DFT results

Q: What does DFT (r2SCAN) give for an In atom (bonded to 5 O; 3.14 Å from the defect) at an O vacancy holding one H (charge -1; as H on metal; the missing O was bonded to 1 In, 1 Ga and 1 Zn; nearest metals In at 2.2 Å, In at 2.6 Å, Ga at 3.3 Å, Zn at 3.6 Å and Ga at 3.8 Å) in amorphous In-Ga-Zn oxide (In:Ga:Zn = 2:1:1) (remark: not checked against measurements; a learned potential made the glass; it may ionize in a larger cell; metals trap two of the electrons, and in HSE06 such forms are almost never as stable as charge +1; includes a lasting rearrangement of the glass; without the cell's charged background, about 0.2 eV higher per unit of positive charge; with the core hole its sign may differ)?
A: The initial-state ΔBE(In 1s) vs. the In mean in the defect-free film is -0.12 eV and the initial-state In 1s core-level binding energy shift relative to the same atom in the defect-free structure is 0.02 eV.

Q: What does LAK + defect scattering theory give for an interstitial sulfur atom in cubic NiAl (nickel monoaluminide) [Pm-3m] (remark: not checked against measurements)?
A: The Δρ_0/c in the dilute limit is 14.2 μΩ cm per at.%.

Task: estimate the r2SCAN+rVV10 result for the reaction [C4H9S]* + Ti(NMe2)4 → NMe2* + [C4H9S]Ti(NMe2)3 (Ti(NMe2)4 = tetrakis(dimethylamido)titanium) at a full inhibitor layer of butanethiol (bound by BuSH + OH* → C4H9S* + H2O; 2.7 per nm²), less one molecule per cell, on amorphous TiO2 surface bearing 4.1 OH groups per nm² (1.46 nm² supercell) (remark: not checked against measurements; one patch of a glass that a learned potential made).
Answer: E(separated products) − E(separated reactants) 0.07 eV

Task: estimate the r2SCAN+rVV10 result for the etch step *In + *PH2 + HCl(g) → *In-Cl + PH3(g) (HCl turning PH2 into PH3; once the site has reacted with 2 HCl) on InP (110) surface, no adsorbates (1.47 nm² surface cell) (remark: not checked against measurements; the reference surface relaxed to a lower form).
Answer: ΔE_ads before reaction (negative if bound) -0.76 eV, energy of reaction between the separated reactants and the separated products -0.26 eV, best-site net reaction energy including product desorption, relative to the separated reactants -0.57 eV and reaction energy to the adsorbed products, referenced to the separated reactants, excluding desorption -0.39 eV

Q: What does r2SCAN+rVV10 give for Zn/Zr co-substituted wurtzite GaN with cation-site fractions of 25% Zn and 25% Zr (cell and ions relaxed to zero stress, one Ga24Zn12Zr12N48 SQS cell, single ferroelectric domain) (remark: this method missed its lab check)?
A: The piezo coefficient d33 is 23.7 pm/V, the piezo coefficient d31 is -8.5 pm/V, the piezo coefficient d15 is -4.1 pm/V and the d33,f (clamped film, along c) is 13.51 pm/V.

Q: What does r2SCAN + T-matrix and Boltzmann transport give for a substitutional oxygen impurity at the carbon site in 4H-silicon carbide (4H polytype, C(h) site, q = +2, no phonon-carrier scattering, defect concentration 1×10²⁰ cm⁻³, directionally averaged) (remark: this method missed its lab check on dopants that give free carriers)?
A: The phonon thermal conductivity at 300 K with the defect's mass mismatch but unchanged force constants is 425 W m-1 K-1.

Q: What does optB86b-vdW give for a 5-layer stack of WSe2 in AbA BcB CaC BcB CbC stacking (sites lettered from the bottom, anions in capitals) (remark: not checked against measurements)?
A: The distance between neighboring atomic planes at the interface of layers 1 and 2 from the bottom is 3.197 Å, the distance between neighboring atomic planes at the interface of layers 2 and 3 from the bottom is 3.197 Å, the distance between neighboring atomic planes at the interface of layers 3 and 4 from the bottom is 3.198 Å and the distance between neighboring atomic planes at the interface of layers 4 and 5 from the bottom is 3.188 Å.

Task: estimate the rev-vdW-DF2 result for the reaction iPr-amd* → CH3CH(CH3)NC(CH3)NC(CH3)CH3* + H* on Co/Si-terminated CoSi(100) (iPr-amd: N,N'-diisopropylacetamidinate).
Answer: C-H separation at the saddle point for the dissociating bond 1.60 Å, magnitude of the TS imaginary frequency with the slab atoms held fixed 708 1/cm, q_Bader(ads) at the TS -0.87 e and zero-point energy correction to the forward activation energy -0.16 eV